Calculations on gaseous MnI(CO)5 (name: pentacarbonyliodomanganese) with ωB97X-D3(BJ) yield a largest angle subtended at Mn by C and I of 180 °.